Simulation summary

- WRhCo2 (Amm2), neutral Co vacancy (site 3 of 3), 32-atom cell: PBEsol average displacement of first-nearest-neighbor atoms away from the defect site -0.011 Å, largest atomic shift in the host crystal 0.072 Å
- (111) Ra2Sn surface (Fm-3m), 19.6 Å thin film: HSEsol ionisation energy 2.18 eV
- CaRhAsF (P4/nmm), neutral F monovacancy (VF), 32-atom supercell, referenced to the pure elements: SevenNet-l3i5 (machine-learned potential) E_f 4.46 eV
- (101) ScTa4Fe5 surface (P4/mmm), 8.9 Å thin film: PBEsol work function 4.22 eV
- Mg3Al2Cd16Te21 (Cm), close pair: PBEsol theoretical maximum bandgap in the neighbourhood of the Fermi energy 0.428 eV, theoretical energy separation between the highest filled and lowest empty states 0.113 eV
- (11-20) MgPb3S4 surface (R-3m), 10.1 Å thin film: PBEsol ionisation energy 4.49 eV
- Mg14YMn (P-6m2): PBEsol+SOC N(E) within ~0.4 eV of EF 0.577 states/eV per atom, maximum atom-resolved spin moment 3.785 μ_B, maximum magnitude of the site-projected orbital moment 0.025 μ_B
- (11-20) ordered AlAs0.25Sb0.75 surface (P3m1), 6.4 Å thin film: HSE06 theoretical smallest direct gap 1.220 eV